First-principles data

formula & space group & functional & result \\
\hline
C3H5N5O2 & C2/c & r²SCAN+rVV10 shifted to the HSE06 gap & static index of refraction (electronic only) 1.68; ε$_{inf}$ 2.82; n at 589 nm 1.71; Δn (long-wavelength limit) 0.205; birefringence at a wavelength of 589 nm 0.217; Abbe value 34 \\
Cs$_{2}$TiPo$_{3}$ & Cmcm, no. 63 & r²SCAN+rVV10 & average net Bader charge per Cs atom 0.76 e; average net Bader charge per Ti atom 1.42 e; average net Bader charge per Po atom -0.98 e \\
InAsSe$_{3}$ & C2/m, no. 12 & r²SCAN+rVV10 & main component V$_{zz}$ of the EFG tensor at In 6.49 ×10²¹ V/m²; electric field gradient asymmetry η at the indium nucleus 0.14; abs(C$_{Q}$) for In 121 MHz; highest-frequency In NQR line 20.2 MHz; main component V$_{zz}$ of the EFG tensor at As -14.1 ×10²¹ V/m²; electric field gradient asymmetry η at the arsenic nucleus 0.02 \\
YRh$_{2}$B$_{2}$ & I4/mmm, no. 139 & DFT (r2SCAN) & average net Bader charge per Y atom 1.83 e; average net Bader charge per Rh atom -0.61 e; average net Bader charge per B atom -0.31 e \\